Relaxed structures from a DFT study of Mn substituting for Mo at the coincidence interface of tetragonal MoSi2(110) with O-terminated α-quartz SiO2(0001)

They can include metastable forms and reference structures, such as a clean host or a free molecule. Learned potentials proposed many of the starting structures, and made any amorphous part.

A periodic cell (MnMo46O84Si129), relaxed in r2SCAN with the first 48 atoms held:
260
Lattice="13.5521 0 0 6.7438 11.755 0 -0.2335 0.089 22.9267" pbc="T T T"
Si 16.516 5.208 0.252
Si 14.206 8.975 0.281
Si 16.353 10.419 0.336
Si 7.395 2.476 0.444
Si 11.933 5.32 0.374
Si 7.378 5.059 0.493
Si 9.69 6.48 0.521
Si 7.354 10.395 0.459
Si 11.919 10.469 0.474
Mo 9.691 11.632 0.635
Si 2.939 2.711 0.666
Mo 9.672 3.852 0.741
Mo 14.16 3.919 0.703
Mo 7.372 7.801 0.739
Mo 16.52 7.82 0.676
Mo 18.681 11.581 0.721
Si 5.207 1.284 0.845
Mo 5.17 3.839 0.82
Si 14.221 6.475 0.783
Mo 11.906 7.844 0.814
Mo 14.148 11.671 0.774
Si 9.551 1.259 0.918
Si 5.196 6.381 0.853
Si 9.777 9.135 0.862
Si 18.684 9.075 0.961
Si 13.561 1.619 1.105
Si 11.735 5.017 20.385
Si 16.52 6.663 20.63
Si 7.005 3.799 20.745
Si 12.997 10.16 20.708
Si 10.858 0.272 20.845
Si 2.146 1.629 20.866
O 11.549 3.495 20.899
Si 7.978 8.313 20.953
O 2.802 5.294 21.49
O 13.618 8.91 21.526
O 2.365 0.235 21.636
O 16.378 7.924 21.607
O 7.434 2.557 21.688
O 6.739 5.064 21.739
O 11.591 6.006 21.662
O 17.234 10.795 21.851
O 12.468 11.173 21.883
O 11.331 1.356 22
O 8.478 7.139 22.009
O 7.2 9.367 21.969
O 1.94 2.75 22.056
Si 11.523 3.014 22.494
Si 4.03 0.562 2.945
Mo 1.801 1.884 2.888
Si 8.577 3.204 2.911
Si 13.052 3.306 2.928
Si 6.305 4.482 2.93
Si 10.807 4.501 2.856
Si 15.313 4.529 2.897
Mo 8.558 5.828 2.945
Si 10.822 7.131 2.941
Si 15.359 7.148 2.923
Si 8.514 8.41 2.936
Si 13.063 8.453 2.914
Si 8.551 11.036 2.892
Si 13.073 11.02 2.902
Si 17.55 11.033 2.889
Si 8.535 0.552 3.009
Mo 6.29 1.892 3.014
Mo 10.835 1.87 2.991
Si 4.05 3.23 2.967
Mo 4.04 5.83 3.017
Mo 13.077 5.841 2.962
Si 6.313 7.116 2.979
Si 17.538 8.421 3.024
Mo 6.296 9.725 3.021
Mo 10.788 9.744 3.019
Mo 15.328 9.728 3.014
Si 13.071 0.471 3.07
Si 5.191 1.246 5.192
Si 0.673 1.255 5.216
Si 9.718 1.256 5.21
Si 2.895 2.545 5.192
Si 7.437 2.552 5.229
Si 11.942 2.555 5.217
Mo 14.205 3.845 5.2
Mo 5.169 3.859 5.236
Mo 9.694 3.859 5.211
Si 2.904 5.17 5.233
Si 7.448 5.165 5.199
Si 11.944 5.167 5.201
Si 5.151 6.462 5.219
Si 9.668 6.452 5.185
Si 14.182 6.466 5.176
Mo 7.425 7.767 5.245
Mo 11.938 7.768 5.225
Si 9.68 9.082 5.199
Si 14.203 9.091 5.202
Si 11.932 10.381 5.217
Si 16.432 10.373 5.216
Mo 9.651 11.708 5.213
Mo 14.183 11.696 5.24
Mo 16.453 7.77 5.258
Si 5.168 9.082 5.251
Si 7.41 10.364 5.252
Mo 18.705 11.686 5.251
Si 4.035 0.575 7.428
Si 15.326 7.133 7.445
Si 8.568 0.606 7.476
Si 13.055 0.603 7.48
Mo 1.773 1.898 7.465
Mo 6.309 1.893 7.479
Mo 10.812 1.922 7.466
Si 4.052 3.213 7.468
Si 8.585 3.213 7.515
Si 13.063 3.196 7.527
Si 6.3 4.503 7.492
Si 10.822 4.484 7.514
Si 15.321 4.495 7.53
Mo 4.022 5.822 7.484
Mo 8.576 5.8 7.5
Mo 13.077 5.809 7.479
Si 6.302 7.12 7.514
Si 10.833 7.121 7.466
Si 8.553 8.407 7.487
Si 13.047 8.42 7.495
Mo 6.281 9.706 7.514
Mo 10.802 9.721 7.454
Mo 15.299 9.741 7.504
Si 8.519 11.021 7.496
Si 17.58 11.047 7.516
Si 13.05 11.051 7.49
Si 17.609 8.455 7.571
Mo 5.146 3.855 9.617
Mn 11.973 7.76 9.563
Si 5.119 1.256 9.654
Si 9.782 1.29 9.728
Si 14.142 1.26 9.678
Si 2.916 2.445 9.661
Si 7.474 5.102 9.741
Si 12.029 5.107 9.717
Si 5.145 6.477 9.736
Si 9.795 6.464 9.681
Si 14.134 6.496 9.675
Mo 7.495 7.717 9.741
Mo 16.412 7.83 9.715
Si 9.793 9.005 9.699
Si 14.151 9.11 9.746
Si 11.863 10.336 9.719
Mo 9.605 11.637 9.657
Mo 14.109 11.712 9.707
Mo 18.696 11.701 9.666
Si 7.379 2.565 9.752
Mo 14.269 3.824 9.792
Mo 9.755 3.875 9.777
Si 2.954 5.241 9.768
Si 7.371 10.328 9.802
Si 16.407 10.48 9.762
Mo 5.128 9.133 10.193
Mo 11.943 2.519 10.809
Si 12.247 7.636 11.742
Si 15.614 3.996 11.846
Si 6.736 0.566 11.928
O 10.058 3.675 11.942
Si 7.636 6.714 11.931
Si 16.67 8.754 11.936
Si 8.908 11.433 11.913
O 3.484 3.275 12.365
O 5.397 1.325 12.515
O 18.279 8.814 12.514
O 12.456 2.064 12.633
O 13.492 7.056 12.65
O 0.811 0.154 12.675
O 8.747 5.851 12.744
O 6.318 6.666 12.93
O 11.215 8.218 12.855
O 15.806 9.689 12.934
O 9.554 10.363 12.929
O 15.266 5.033 13.052
O 7.624 0.235 13.249
Si 9.42 4.426 13.219
Si 4.481 2.406 13.332
Si 13.357 1.084 13.551
Si 5.543 7.907 13.628
Si 14.286 6.129 13.74
Si 10.446 9.321 13.755
O 8.212 3.599 13.99
Si 15.241 10.814 13.952
O 5.528 3.377 14.086
O 3.485 1.587 14.314
O 10.571 4.81 14.305
O 6.684 8.827 14.317
O 12.376 0.139 14.434
O 14.365 1.895 14.547
O 11.571 10.198 14.506
O 13.179 5.351 14.607
O 15.276 7.05 14.645
O 4.404 7.348 14.615
O 9.39 8.53 14.682
O 16.486 11.503 14.676
Si 6.9 3.539 14.957
O 14.225 10.074 14.959
Si 2.233 1.842 15.33
Si 11.754 5.134 15.349
Si 7.927 8.688 15.365
Si 16.638 7.127 15.538
Si 17.87 11.78 15.451
Si 12.752 10.223 15.613
O 6.737 4.914 15.795
O 6.988 2.284 15.987
O 2.435 3.283 16.001
O 10.927 1.421 16.229
O 11.42 6.506 16.153
O 7.686 7.36 16.212
O 3.304 5.752 16.348
O 7.941 10.007 16.275
O 2.29 0.653 16.422
O 11.932 3.89 16.37
O 12.657 11.627 16.393
O 16.529 8.398 16.53
O 12.528 8.947 16.547
O 18.127 10.541 16.466
Si 7.28 5.966 16.892
Si 6.542 1.187 17.097
Si 2.699 4.443 17.084
Si 11.35 2.631 17.203
Si 11.96 7.598 17.22
Si 8.495 11.141 17.27
Si 17.337 9.49 17.424
O 8.621 5.352 17.544
O 14.83 4.845 17.739
O 7.892 0.744 17.89
O 10.026 3.127 17.997
O 6.109 6.304 17.957
O 13.225 6.986 18.004
O 5.378 1.774 18.063
O 12.498 2.066 18.197
O 3.764 3.899 18.164
O 10.712 8.062 18.151
O 9.699 10.541 18.18
O 7.237 11.616 18.157
O 4.896 8.708 18.316
O 16.242 10.334 18.278
Si 9.359 4.449 18.655
Si 14.173 5.922 18.756
Si 4.536 2.774 19.034
Si 5.557 7.394 19.029
Si 15.331 11.499 18.959
Si 13.249 0.926 19.066
Si 10.347 9.347 19.074
O 10.566 5.323 19.303
O 15.379 6.706 19.473
O 8.232 4.048 19.73
O 13.218 5.117 19.769
O 11.719 9.814 19.777
O 14.138 10.838 19.804
O 9.573 0.613 19.93
O 3.427 1.976 19.915
O 4.432 6.678 19.918
O 6.859 7.825 19.907
O 18.893 11.814 19.9
O 0.77 1.657 20.02
O 5.618 3.508 19.975
O 9.248 8.913 20.185

A periodic cell (MnMo46O84Si129, net moment 0.8 μB), relaxed in r2SCAN with the first 48 atoms held:
260
Lattice="13.5521 0 0 6.7438 11.755 0 -0.2335 0.089 22.9267" pbc="T T T"
Si 16.516 5.208 0.252
Si 14.206 8.975 0.281
Si 16.353 10.419 0.336
Si 7.395 2.476 0.444
Si 11.933 5.32 0.374
Si 7.378 5.059 0.493
Si 9.69 6.48 0.521
Si 7.354 10.395 0.459
Si 11.919 10.469 0.474
Mo 9.691 11.632 0.635
Si 2.939 2.711 0.666
Mo 9.672 3.852 0.741
Mo 14.16 3.919 0.703
Mo 7.372 7.801 0.739
Mo 16.52 7.82 0.676
Mo 18.681 11.581 0.721
Si 5.207 1.284 0.845
Mo 5.17 3.839 0.82
Si 14.221 6.475 0.783
Mo 11.906 7.844 0.814
Mo 14.148 11.671 0.774
Si 9.551 1.259 0.918
Si 5.196 6.381 0.853
Si 9.777 9.135 0.862
Si 18.684 9.075 0.961
Si 13.561 1.619 1.105
Si 11.735 5.017 20.385
Si 16.52 6.663 20.63
Si 7.005 3.799 20.745
Si 12.997 10.16 20.708
Si 10.858 0.272 20.845
Si 2.146 1.629 20.866
O 11.549 3.495 20.899
Si 7.978 8.313 20.953
O 2.802 5.294 21.49
O 13.618 8.91 21.526
O 2.365 0.235 21.636
O 16.378 7.924 21.607
O 7.434 2.557 21.688
O 6.739 5.064 21.739
O 11.591 6.006 21.662
O 17.234 10.795 21.851
O 12.468 11.173 21.883
O 11.331 1.356 22
O 8.478 7.139 22.009
O 7.2 9.367 21.969
O 1.94 2.75 22.056
Si 11.523 3.014 22.494
Si 4.03 0.565 2.945
Mo 1.801 1.887 2.884
Si 8.577 3.208 2.911
Si 13.051 3.31 2.928
Si 6.304 4.484 2.928
Si 10.808 4.506 2.856
Si 15.312 4.533 2.896
Mo 8.557 5.831 2.939
Si 10.822 7.134 2.941
Si 15.358 7.151 2.926
Si 8.515 8.414 2.936
Si 13.063 8.457 2.915
Si 8.551 11.038 2.893
Si 13.072 11.023 2.904
Si 17.55 11.036 2.889
Si 8.535 0.555 3.009
Mo 6.29 1.894 3.011
Mo 10.836 1.875 2.986
Si 4.05 3.232 2.966
Mo 4.038 5.834 3.011
Mo 13.077 5.845 2.962
Si 6.312 7.119 2.978
Si 17.538 8.424 3.025
Mo 6.296 9.729 3.019
Mo 10.788 9.747 3.02
Mo 15.328 9.732 3.009
Si 13.073 0.474 3.068
Si 0.673 1.261 5.214
Si 5.19 1.25 5.19
Si 9.719 1.262 5.207
Si 2.895 2.551 5.191
Si 7.437 2.556 5.224
Si 11.944 2.564 5.216
Mo 5.169 3.863 5.228
Mo 9.696 3.863 5.207
Mo 14.205 3.851 5.194
Si 7.444 5.17 5.194
Si 11.947 5.174 5.21
Si 16.454 5.175 5.225
Si 5.151 6.469 5.212
Si 9.666 6.456 5.18
Si 14.185 6.473 5.188
Mo 7.423 7.773 5.237
Mo 11.938 7.774 5.219
Si 9.679 9.089 5.206
Si 14.206 9.098 5.197
Si 11.931 10.386 5.227
Si 16.436 10.379 5.212
Mo 9.65 11.714 5.209
Mo 14.183 11.701 5.237
Mo 18.704 11.696 5.241
Mo 16.453 7.777 5.259
Si 5.162 9.086 5.256
Si 7.407 10.37 5.25
Si 4.035 0.581 7.426
Si 8.573 0.613 7.466
Si 13.058 0.614 7.472
Mo 1.774 1.909 7.458
Mo 6.306 1.901 7.47
Mo 10.815 1.934 7.461
Si 4.053 3.224 7.466
Si 8.581 3.217 7.504
Si 13.066 3.208 7.535
Si 6.295 4.508 7.485
Si 10.821 4.493 7.532
Si 15.328 4.507 7.521
Mo 4.027 5.823 7.462
Mo 8.558 5.799 7.479
Mo 13.089 5.815 7.484
Si 6.294 7.124 7.493
Si 10.813 7.118 7.45
Si 15.346 7.152 7.47
Si 8.546 8.414 7.494
Si 13.066 8.439 7.469
Mo 6.276 9.712 7.5
Mo 10.796 9.732 7.461
Mo 15.318 9.757 7.49
Si 8.514 11.028 7.49
Si 13.056 11.054 7.507
Si 17.586 11.05 7.507
Si 17.598 8.456 7.622
Si 5.122 1.273 9.641
Mo 5.138 3.883 9.624
Mn 16.388 7.805 9.645
Mo 9.583 11.673 9.644
Mo 18.705 11.719 9.648
Si 9.792 1.295 9.725
Si 14.142 1.279 9.678
Si 2.924 2.465 9.652
Si 7.372 2.577 9.739
Si 7.455 5.113 9.73
Si 9.718 6.448 9.688
Si 5.083 6.535 9.712
Si 14.219 6.495 9.685
Mo 7.454 7.723 9.723
Mo 11.979 7.762 9.659
Si 9.727 9.041 9.73
Si 14.217 9.13 9.744
Mo 14.14 11.732 9.704
Mo 14.307 3.846 9.79
Mo 9.731 3.865 9.778
Si 12.043 5.089 9.758
Si 2.949 5.297 9.752
Si 7.344 10.322 9.788
Si 11.847 10.375 9.764
Si 16.418 10.478 9.773
Mo 18.617 9.16 10.209
Mo 11.943 2.515 10.795
Si 16.612 8.8 11.738
Si 6.758 0.552 11.924
O 10.04 3.68 11.934
Si 15.644 3.982 11.859
Si 7.61 6.712 11.914
Si 8.924 11.381 11.907
Si 12.292 7.594 11.988
O 3.53 3.258 12.33
O 5.423 1.304 12.527
O 18.185 8.722 12.453
O 12.489 2.009 12.598
O 0.848 0.068 12.735
O 8.729 5.857 12.731
O 13.588 6.994 12.772
O 9.611 10.236 12.816
O 6.295 6.652 12.915
O 15.719 9.569 12.865
O 15.325 4.966 13.121
O 7.657 0.191 13.227
Si 9.41 4.437 13.212
O 11.313 8.126 13.166
Si 4.499 2.389 13.327
Si 13.373 1.043 13.549
Si 5.484 7.882 13.593
Si 14.334 6.032 13.843
Si 10.428 9.305 13.833
Si 15.226 10.717 13.903
O 8.214 3.604 13.996
O 5.535 3.362 14.09
O 3.485 1.583 14.301
O 10.575 4.818 14.283
O 6.608 8.831 14.285
O 12.367 0.136 14.445
O 14.37 1.885 14.533
O 4.389 7.312 14.618
O 11.472 10.281 14.584
O 16.504 11.348 14.632
O 13.199 5.242 14.658
O 9.31 8.569 14.724
O 15.28 6.956 14.773
O 14.166 10.021 14.899
Si 6.904 3.526 14.963
Si 2.235 1.826 15.322
Si 11.746 5.084 15.357
Si 7.829 8.702 15.362
Si 17.849 11.729 15.44
Si 16.671 7.083 15.596
Si 12.724 10.212 15.613
O 6.729 4.891 15.812
O 6.997 2.265 15.985
O 2.439 3.261 16.011
O 10.84 1.363 16.223
O 11.426 6.453 16.172
O 7.601 7.362 16.199
O 7.832 10.014 16.283
O 2.281 0.621 16.397
O 11.879 3.818 16.352
O 3.375 5.716 16.406
O 12.703 11.596 16.429
O 12.499 8.913 16.515
O 18.14 10.52 16.482
O 16.556 8.367 16.569
Si 7.264 5.959 16.897
Si 6.567 1.174 17.108
Si 2.714 4.413 17.102
Si 11.294 2.572 17.194
Si 11.963 7.566 17.217
Si 8.476 11.12 17.259
Si 17.354 9.476 17.447
O 8.626 5.369 17.536
O 14.842 4.831 17.742
O 7.923 0.746 17.896
O 9.99 3.107 17.996
O 6.106 6.275 17.981
O 13.247 6.981 17.99
O 5.403 1.755 18.077
O 9.694 10.489 18.131
O 12.457 2.015 18.178
O 3.762 3.855 18.185
O 10.731 8.028 18.171
O 7.262 11.617 18.189
O 4.917 8.704 18.339
O 16.255 10.322 18.296
Si 9.351 4.449 18.645
Si 14.181 5.914 18.752
Si 4.549 2.743 19.048
Si 5.563 7.379 19.042
Si 15.342 11.491 18.964
Si 13.247 0.922 19.073
Si 10.351 9.328 19.065
O 10.567 5.308 19.296
O 15.385 6.702 19.47
O 8.22 4.059 19.721
O 13.217 5.12 19.766
O 11.716 9.82 19.772
O 14.14 10.837 19.804
O 9.577 0.615 19.932
O 3.439 1.943 19.925
O 4.435 6.671 19.931
O 6.866 7.81 19.913
O 18.902 11.804 19.916
O 0.765 1.676 20.018
O 5.615 3.494 19.99
O 9.247 8.913 20.181

A periodic cell (MnMo46O84Si129, net moment 1 μB), relaxed in r2SCAN with the first 48 atoms held:
260
Lattice="13.5521 0 0 6.7438 11.755 0 -0.2335 0.089 22.9267" pbc="T T T"
Si 16.516 5.208 0.252
Si 14.206 8.975 0.281
Si 16.353 10.419 0.336
Si 7.395 2.476 0.444
Si 11.933 5.32 0.374
Si 7.378 5.059 0.493
Si 9.69 6.48 0.521
Si 7.354 10.395 0.459
Si 11.919 10.469 0.474
Mo 9.691 11.632 0.635
Si 2.939 2.711 0.666
Mo 9.672 3.852 0.741
Mo 14.16 3.919 0.703
Mo 7.372 7.801 0.739
Mo 16.52 7.82 0.676
Mo 18.681 11.581 0.721
Si 5.207 1.284 0.845
Mo 5.17 3.839 0.82
Si 14.221 6.475 0.783
Mo 11.906 7.844 0.814
Mo 14.148 11.671 0.774
Si 9.551 1.259 0.918
Si 5.196 6.381 0.853
Si 9.777 9.135 0.862
Si 18.684 9.075 0.961
Si 13.561 1.619 1.105
Si 11.735 5.017 20.385
Si 16.52 6.663 20.63
Si 7.005 3.799 20.745
Si 12.997 10.16 20.708
Si 10.858 0.272 20.845
Si 2.146 1.629 20.866
O 11.549 3.495 20.899
Si 7.978 8.313 20.953
O 2.802 5.294 21.49
O 13.618 8.91 21.526
O 2.365 0.235 21.636
O 16.378 7.924 21.607
O 7.434 2.557 21.688
O 6.739 5.064 21.739
O 11.591 6.006 21.662
O 17.234 10.795 21.851
O 12.468 11.173 21.883
O 11.331 1.356 22
O 8.478 7.139 22.009
O 7.2 9.367 21.969
O 1.94 2.75 22.056
Si 11.523 3.014 22.494
Si 4.03 0.56 2.941
Mo 1.801 1.883 2.882
Si 8.58 3.204 2.907
Si 13.05 3.307 2.927
Si 6.306 4.482 2.922
Si 10.809 4.502 2.855
Si 15.311 4.53 2.893
Mo 8.559 5.829 2.935
Si 10.823 7.131 2.941
Si 15.356 7.148 2.922
Si 8.517 8.412 2.936
Si 13.062 8.453 2.915
Si 8.552 11.035 2.892
Si 13.072 11.019 2.903
Si 17.552 11.033 2.889
Si 8.536 0.551 3.007
Mo 6.293 1.888 3.004
Mo 10.838 1.87 2.987
Si 4.05 3.229 2.959
Mo 4.037 5.835 3.004
Mo 13.076 5.842 2.961
Si 6.314 7.119 2.974
Si 17.538 8.421 3.021
Mo 6.298 9.727 3.017
Mo 10.788 9.744 3.021
Mo 15.328 9.729 3.007
Si 13.074 0.473 3.07
Si 5.189 1.245 5.179
Si 0.675 1.256 5.22
Si 9.722 1.256 5.205
Si 2.894 2.544 5.182
Si 7.441 2.553 5.212
Si 11.945 2.556 5.22
Mo 14.206 3.843 5.191
Mo 5.17 3.858 5.202
Mo 9.698 3.859 5.205
Si 2.902 5.168 5.215
Si 7.45 5.166 5.182
Si 11.946 5.166 5.211
Si 5.152 6.463 5.202
Si 9.667 6.45 5.177
Si 14.181 6.465 5.184
Mo 7.425 7.768 5.235
Mo 11.937 7.768 5.224
Mo 16.451 7.772 5.249
Si 5.168 9.084 5.243
Si 9.682 9.084 5.208
Si 14.205 9.091 5.197
Si 11.931 10.38 5.227
Si 16.435 10.375 5.214
Mo 9.65 11.71 5.207
Mo 14.185 11.693 5.233
Mo 18.708 11.689 5.247
Si 7.412 10.366 5.251
Si 4.042 0.576 7.419
Mo 6.307 1.898 7.438
Si 4.052 3.214 7.425
Si 6.301 4.506 7.438
Mo 4.027 5.821 7.443
Si 8.573 0.611 7.462
Si 13.061 0.605 7.483
Mo 1.788 1.91 7.467
Mo 10.818 1.925 7.468
Si 8.583 3.206 7.499
Si 13.07 3.197 7.541
Si 10.814 4.482 7.534
Si 15.326 4.502 7.508
Mo 8.549 5.788 7.48
Mo 13.083 5.798 7.486
Si 6.288 7.119 7.489
Si 10.808 7.109 7.451
Si 15.331 7.131 7.455
Si 8.545 8.403 7.496
Si 13.063 8.43 7.481
Mo 6.283 9.705 7.502
Mo 10.794 9.729 7.465
Mo 15.315 9.746 7.495
Si 8.523 11.026 7.498
Si 17.584 11.045 7.511
Si 13.056 11.052 7.505
Si 17.612 8.453 7.555
Mn 5.164 3.854 9.408
Si 5.131 1.344 9.62
Si 2.991 2.517 9.65
Mo 9.604 11.692 9.648
Si 9.789 1.27 9.732
Si 14.147 1.269 9.691
Si 7.31 2.615 9.696
Si 7.397 5.079 9.699
Si 12.042 5.058 9.75
Si 3.044 5.158 9.722
Si 5.14 6.378 9.712
Si 9.716 6.434 9.691
Si 14.194 6.448 9.721
Mo 7.437 7.694 9.733
Mo 11.958 7.752 9.657
Mo 16.462 7.803 9.715
Si 9.73 9.045 9.733
Mo 18.702 11.677 9.658
Mo 14.118 11.775 9.701
Mo 14.34 3.824 9.804
Mo 9.707 3.852 9.781
Si 14.194 9.149 9.764
Si 7.377 10.325 9.779
Si 11.849 10.396 9.767
Si 16.404 10.468 9.754
Mo 5.136 9.108 10.206
Mo 11.922 2.497 10.796
Si 6.73 0.557 11.929
O 10.028 3.67 11.937
Si 15.528 3.917 11.934
Si 7.619 6.715 11.931
Si 16.646 8.721 11.936
Si 8.934 11.388 11.907
Si 12.275 7.598 11.981
O 3.407 3.209 12.396
O 5.388 1.324 12.496
O 18.253 8.803 12.526
O 12.481 2.002 12.599
O 0.846 0.066 12.724
O 8.735 5.852 12.739
O 13.573 7.026 12.784
O 9.602 10.237 12.826
O 15.769 9.649 12.932
O 6.318 6.677 12.951
O 15.264 4.963 13.149
Si 9.406 4.427 13.219
O 11.288 8.124 13.157
O 7.602 0.206 13.255
Si 4.468 2.386 13.332
Si 13.38 1.043 13.544
Si 5.538 7.917 13.643
Si 10.456 9.332 13.834
Si 14.318 6.07 13.858
O 8.202 3.603 13.999
Si 15.227 10.788 13.952
O 5.517 3.372 14.066
O 3.518 1.554 14.349
O 10.575 4.802 14.289
O 6.676 8.858 14.311
O 12.387 0.144 14.462
O 14.393 1.896 14.505
O 11.545 10.309 14.52
O 16.496 11.469 14.645
O 13.186 5.309 14.702
O 15.308 6.993 14.746
O 4.424 7.357 14.657
O 9.375 8.638 14.801
Si 6.882 3.513 14.953
O 14.213 10.068 14.977
Si 2.239 1.809 15.329
Si 11.729 5.098 15.375
Si 7.877 8.697 15.403
Si 17.863 11.752 15.452
Si 16.683 7.09 15.6
Si 12.734 10.223 15.62
O 6.706 4.859 15.83
O 6.968 2.233 15.955
O 2.432 3.233 16.041
O 11.372 6.45 16.199
O 7.644 7.309 16.15
O 10.885 1.368 16.265
O 2.25 0.585 16.38
O 11.888 3.833 16.366
O 3.372 5.697 16.37
O 7.816 9.956 16.388
O 12.468 8.899 16.474
O 18.12 10.502 16.453
O 12.666 11.582 16.474
O 16.548 8.347 16.605
Si 7.261 5.942 16.89
Si 6.546 1.174 17.11
Si 2.706 4.415 17.1
Si 11.311 2.593 17.22
Si 11.938 7.573 17.217
Si 8.466 11.115 17.292
O 8.615 5.354 17.542
Si 17.346 9.48 17.451
O 14.835 4.858 17.724
O 7.907 0.761 17.901
O 9.995 3.11 18.008
O 6.103 6.307 17.958
O 13.231 6.998 17.987
O 5.389 1.781 18.069
O 12.471 2.057 18.215
O 3.749 3.882 18.201
O 10.715 8.05 18.17
O 9.698 10.526 18.169
O 7.253 11.639 18.202
O 16.251 10.341 18.287
O 4.917 8.727 18.352
Si 9.351 4.45 18.653
Si 14.173 5.93 18.746
Si 4.539 2.76 19.05
Si 5.561 7.393 19.039
Si 15.335 11.504 18.964
Si 13.243 0.941 19.091
Si 10.348 9.343 19.078
O 10.563 5.314 19.301
O 15.378 6.707 19.473
O 8.223 4.057 19.727
O 13.212 5.125 19.755
O 11.72 9.818 19.775
O 14.138 10.839 19.803
O 9.575 0.619 19.935
O 3.433 1.949 19.92
O 4.432 6.676 19.92
O 6.867 7.81 19.912
O 18.898 11.808 19.914
O 0.759 1.686 20.038
O 5.612 3.501 19.992
O 9.247 8.919 20.19
